DFT results

## *Co(CO)(NO) → *Co(NO) + *CO on CoSi(100) (Co/Si-terminated, Si precoverage 15.4 nm⁻²), slab cell with a surface area of 1.17 nm²
rev-vdW-DF2 results
Co-C separation at the saddle point for the dissociating bond: 2.52 angstrom
imaginary frequency of the transition state (magnitude, rigid slab): 167 cm^-1
net adsorbate charge at the transition state from Bader analysis: -0.51 e
ZPVE correction to the forward barrier height: -0.05 eV

## the reaction Co(CH2CHCH2)(CO)* → Co(CO)* + CH2CHCH2* on Co(0001)
rev-vdW-DF2 results
remark: DFT didn't follow the whole path
Co-C separation at the saddle point for the dissociating bond: 2.97 angstrom
imaginary frequency of the transition state (magnitude, rigid slab): 155 cm^-1
net adsorbate charge at the transition state from Bader analysis: -0.89 e
ZPVE correction to the forward barrier height: -0.05 eV

## Co(CH3)Cl* → CoCl* + CH3* on Al/Co-terminated CoAl(110)
rev-vdW-DF2 results
Co-C separation at the saddle point for the dissociating bond: 2.31 angstrom
imaginary frequency of the transition state (magnitude, rigid slab): 21 cm^-1
net adsorbate charge at the transition state from Bader analysis: -0.72 e
ZPVE correction to the forward barrier height: -0.03 eV

## dissociation of adsorbed Co(CH2CHCH2)(CO) into adsorbed Co(CO) and CH2CHCH2 on the Si-terminated CoSi2(111) surface
rev-vdW-DF2 results
Co-C separation at the saddle point for the dissociating bond: 3.02 angstrom
imaginary frequency of the transition state (magnitude, rigid slab): 69 cm^-1
net adsorbate charge at the transition state from Bader analysis: -0.76 e
ZPVE correction to the forward barrier height: -0.02 eV